DFT results

nitrogen incorporated in place of oxygen in an amorphous In-Ga-O network (In-to-Ga ratio of 3 to 1)
functional: HSE06 (relaxed in HSE06)
remark: a learned potential made the glass; not checked against measurements, and a related check on crystals missed
σ of ε(+1/-1) over sites: 0.23 eV
σ of ε(+1/0) over sites: 0.30 eV
σ of ε(0/-1) over sites: 0.39 eV
std. dev. among sites of the +1/-1 transition energy level w.r.t. the VBM: 0.26 eV
std. dev. among sites of the +1/0 transition energy level w.r.t. the VBM: 0.33 eV
std. dev. among sites of the 0/-1 transition energy level w.r.t. the VBM: 0.40 eV

O-vacancy defect in a-In-Ga-Zn-O of metal composition In:Ga:Zn = 5:1:6 (atomic)
functional: HSE06 (relaxed in HSE06)
remark: a learned potential made the glass; not checked against measurements; the RPA puts such levels lower in energy; leaves out sites that trap nothing; some of its traps are shallow in r2SCAN, and may ionise in a larger cell
σ of ε(+2/0) over sites: 0.34 eV
σ of ε(+2/0) over sites, after any downhill hop at each charge: 0.35 eV
site-to-site spread (SD) of the +2/0 CTL, both charge states held at one site: 0.30 eV

O vacancy holding one H in amorphous In-Zn oxide (In:Zn = 2:1)
functional: HSE06
remark: a learned potential made the glass; not checked against measurements; the RPA puts such levels lower in energy; leaves out sites that trap nothing; some of its traps are shallow in r2SCAN, and may ionise in a larger cell
σ of ε(+1/-1) over sites: 0.34 eV
σ of ε(+1/-1) over sites, after any downhill hop at each charge: 0.32 eV

oxygen vacancy occupied by two hydrogen atoms in low-density amorphous InGaZnO4 (4.75 g/cm³)
functional: HSE06 (relaxed in HSE06)
remark: a learned potential made the glass; not checked against measurements; the RPA puts such levels lower in energy
σ of ε(+2/0) over sites: 0.25 eV
σ of ε(+2/0) over sites, after any downhill hop at each charge: 0.20 eV

O-vacancy defect in a-In-Ga-Zn-O of metal composition In:Ga:Zn = 2:1:1 (atomic)
functional: HSE06 (relaxed in HSE06)
remark: a learned potential made the glass; not checked against measurements; the RPA puts such levels lower in energy; some of its traps are shallow in r2SCAN, and may ionise in a larger cell
σ of ε(+2/0) over sites: 0.35 eV
σ of ε(+2/0) over sites, after any downhill hop at each charge: 0.32 eV
site-to-site spread (SD) of the +2/0 CTL, both charge states held at one site: 0.30 eV

interstitial H in amorphous In-Zn-O with an In/Zn atomic ratio of 1/3
functional: HISS
remark: a learned potential made the glass; not checked against measurements; some of its traps are shallow in r2SCAN, and may ionise in a larger cell
σ of ε(+1/-1) over sites: 0.22 eV
σ of ε(+1/-1) over sites, after any downhill hop at each charge: 0.21 eV
site-to-site standard deviation of the charge transition level ε(+1/-1) with the -1 state restricted to the hydride: 0.18 eV

hydrogen-occupied oxygen vacancy (one H) in a-In-Ga-Zn-O, metal atomic ratio In:Ga:Zn = 1:3:6
functional: r2SCAN
remark: a learned potential made the glass; not checked against measurements; the RPA puts such levels lower in energy; some of its traps are shallow in r2SCAN, and may ionise in a larger cell
σ of ε(+1/-1) over sites: 0.19 eV
σ of ε(+1/-1) over sites, after any downhill hop at each charge: 0.16 eV

interstitial H in amorphous In-Zn oxide (In:Zn = 1:1)
functional: HISS
remark: a learned potential made the glass; not checked against measurements; some of its traps are shallow in r2SCAN, and may ionise in a larger cell
σ of ε(+1/-1) over sites: 0.27 eV
σ of ε(+1/-1) over sites, after any downhill hop at each charge: 0.26 eV
site-to-site standard deviation of the charge transition level ε(+1/-1) with the -1 state restricted to the hydride: 0.25 eV

an O vacancy in amorphous In-Ga-Zn oxide (In:Ga:Zn = 5:1:3)
functional: HISS
remark: a learned potential made the glass; not checked against measurements; leaves out sites that trap nothing; some of its traps are shallow in r2SCAN, and may ionise in a larger cell
σ of ε(+2/0) over sites: 0.26 eV
σ of ε(+2/0) over sites, after any downhill hop at each charge: 0.28 eV
site-to-site spread (SD) of the +2/0 CTL, both charge states held at one site: 0.28 eV

two H trapped at one O vacancy in amorphous In–Ga–Zn–O with an In:Ga:Zn cation ratio of 2:3:1
functional: r2SCAN
remark: a learned potential made the glass; not checked against measurements; the RPA puts such levels lower in energy
σ of ε(+2/0) over sites: 0.14 eV
σ of ε(+2/0) over sites, after any downhill hop at each charge: 0.20 eV

N on O's site in amorphous In-Ga-Zn oxide (In:Ga:Zn = 4:2:3)
functional: r2SCAN
remark: a learned potential made the glass; not checked against measurements, and a related check on crystals missed; a single hole may be bound too weakly
σ of ε(+1/0) over sites: 0.23 eV
σ of ε(0/-1) over sites: 0.32 eV
std. dev. among sites of the +1/0 transition energy level w.r.t. the VBM: 0.24 eV
std. dev. among sites of the 0/-1 transition energy level w.r.t. the VBM: 0.32 eV

interstitial oxygen in amorphous indium gallium zinc oxide (In:Ga:Zn = 1:1:2)
functional: DD-PBE0
remark: a learned potential made the glass; not checked against measurements, and a related check on crystals missed
σ of ε(0/-2) over sites: 0.24 eV
std. dev. among sites of the 0/-2 transition energy level w.r.t. the VBM: 0.28 eV

N on O's site in amorphous In-Ga oxide (In:Ga = 1:2)
functional: r2SCAN
remark: a learned potential made the glass; not checked against measurements, and a related check on crystals missed; a single hole may be bound too weakly
σ of ε(+1/0) over sites: 0.42 eV
σ of ε(0/-1) over sites: 0.55 eV
std. dev. among sites of the +1/0 transition energy level w.r.t. the VBM: 0.45 eV
std. dev. among sites of the 0/-1 transition energy level w.r.t. the VBM: 0.53 eV

F_O in amorphous In-Ga-Zn-O (In:Ga:Zn = 1:2:1)
functional: r2SCAN
remark: a learned potential made the glass; not checked against measurements; some of its traps are shallow in r2SCAN, and may ionise in a larger cell
σ of ε(+1/-1) over sites: 0.22 eV

interstitial H in amorphous In-Ga oxide (In:Ga = 1:5)
functional: HSE06
remark: a learned potential made the glass; not checked against measurements; the RPA puts such levels lower in energy; some of its traps are shallow in r2SCAN, and may ionise in a larger cell
σ of ε(+1/-1) over sites: 0.23 eV
σ of ε(+1/-1) over sites, after any downhill hop at each charge: 0.25 eV

interstitial hydrogen in amorphous indium gallium zinc oxide (In:Ga:Zn = 2:1:3)
functional: HISS
remark: a learned potential made the glass; not checked against measurements
site-to-site standard deviation of the charge transition level ε(+1/-1) with the -1 state restricted to the hydride: 0.19 eV

interstitial H in amorphous Ga-Zn-O with an Ga/Zn atomic ratio of 1/5
functional: r2SCAN
remark: a learned potential made the glass; not checked against measurements; the RPA puts such levels lower in energy; some of its traps are shallow in r2SCAN, and may ionise in a larger cell
σ of ε(+1/-1) over sites: 0.18 eV
σ of ε(+1/-1) over sites, after any downhill hop at each charge: 0.19 eV

interstitial oxygen in amorphous indium gallium zinc oxide (In:Ga:Zn = 3:1:1)
functional: HSE06
remark: a learned potential made the glass; not checked against measurements, and a related check on crystals missed
σ of ε(0/-2) over sites: 0.25 eV
std. dev. among sites of the 0/-2 transition energy level w.r.t. the VBM: 0.24 eV

an O vacancy holding one H in amorphous In-Ga-Zn oxide (In:Ga:Zn = 4:1:1)
functional: HSE06
remark: a learned potential made the glass; not checked against measurements; the RPA puts such levels lower in energy; leaves out sites that trap nothing; some of its traps are shallow in r2SCAN, and may ionise in a larger cell
σ of ε(+1/-1) over sites: 0.29 eV
σ of ε(+1/-1) over sites, after any downhill hop at each charge: 0.32 eV

oxygen vacancy point defect in non-crystalline Ga2O3
functional: HSE06
remark: a learned potential made the glass; not checked against measurements; the RPA puts such levels lower in energy
σ of ε(+2/0) over sites: 0.39 eV
σ of ε(+2/0) over sites, after any downhill hop at each charge: 0.31 eV
site-to-site spread (SD) of the +2/0 CTL, both charge states held at one site: 0.35 eV

F_O in amorphous In-Ga-Zn-O (In:Ga:Zn = 10:1:1)
functional: r2SCAN
remark: a learned potential made the glass; not checked against measurements; some sites trap no further electrons; some of its traps are shallow in r2SCAN, and may ionise in a larger cell
σ of ε(+1/-1) over sites: 0.39 eV

O-vacancy defect in a-In-Ga-Zn-O of metal composition In:Ga:Zn = 1:3:2 (atomic)
functional: HSE06
remark: a learned potential made the glass; not checked against measurements; the RPA puts such levels lower in energy
σ of ε(+2/0) over sites: 0.36 eV
σ of ε(+2/0) over sites, after any downhill hop at each charge: 0.38 eV
site-to-site spread (SD) of the +2/0 CTL, both charge states held at one site: 0.37 eV

interstitial H in amorphous In-Ga-Zn oxide (In:Ga:Zn = 2:2:1)
functional: r2SCAN
remark: a learned potential made the glass; not checked against measurements; the RPA puts such levels lower in energy; some of its traps are shallow in r2SCAN, and may ionise in a larger cell
σ of ε(+1/-1) over sites: 0.24 eV
σ of ε(+1/-1) over sites, after any downhill hop at each charge: 0.24 eV

interstitial hydrogen in amorphous indium gallium zinc oxide (In:Ga:Zn = 1:1:4)
functional: DD-PBE0
remark: a learned potential made the glass; not checked against measurements
site-to-site standard deviation of the charge transition level ε(+1/-1) with the -1 state restricted to the hydride: 0.16 eV